First-principles data

Al₂O₃ (amorphous, 7.2 surface OH per nm²), surface Al atom (bonded to 5 O, and to F of the adsorbate; 2.0 Å below the adsorbate-free surface's top heavy atom) beside intact adsorbed CH3F, 0.90 nm⁻² coverage
functional: r2SCAN ΔSCF on r2SCAN+rVV10 geometries
remark: its lab check passed, but had no case like this; one small patch, and a learned potential made the glass; the surface is metastable, as it has a lower form
core-level Al 2p3/2 binding-energy shift (relative to the substrate's own line): 0.90 eV
initial-state part of the Al 2p3/2 shift (relative to the substrate's own line): 0.69 eV
final-state (screening) part of the Al 2p3/2 shift (relative to the substrate's own line): 0.21 eV